DFT-HSE06 gives Ca2FeIrO6 in C2/m, no. 12 a calculated bandgap of 0.00 eV.